Calculated properties

Task: estimate the GGA-PBEsol result for a monoclinic Hf$_{3}$Ti$_{2}$TaN$_{6}$(010) slab (C2/m) (thickness t = 4.7 Å).
Answer: E$_{surf}$ 2.86 J/m2

Task: estimate the HSE result for tetragonal Nb$_{4}$Mo$_{5}$ (I4/mmm).
Answer: electronic density of states near the Fermi level (within about 0.4 eV) 0.484 states/eV per atom

Task: estimate the HSE result for an orthorhombic V$_{11}$Ru(001) slab (Immm) (thickness t = 12.5 Å) (remark: doubtful: it includes the strain energy of another functional's geometry).
Answer: E$_{surf}$ 2.89 J/m2

Task: estimate the HSE12s result for a trigonal Ru$_{3}$CuAl$_{2}$(10$\bar{1}$0) slab (P$\bar{3}$m1) (thickness t = 3.6 Å).
Answer: calculated energy gap 0.00 eV